Computed values

Within a mean-field microkinetic model on rev-vdW-DF2 (worse than guessing on published processes), Ir(EtCp)(CO)2/CH$_3$CH$_2$I thermal ALD of Ir on Ir(111) with an additional H$_2$ pulse at the end of each cycle (doses: 10 Pa for 2 s then 100 Pa for 10 s then 100 Pa for 10 s, with 5 s purges) (remark: this model missed its lab check; the precursor already loosens a ligand as it lands; the model has no sink for the precursor's carbon, so any that stays limits growth; by-products leave only because the model's crowding weakens their binding; self-limited growth, with solid C favoured) is found to have a net areal density of Ir atoms added per cycle at 200 °C of 0.34 atoms/nm² and a net areal density of Ir atoms added per cycle at 400 °C of 23 atoms/nm².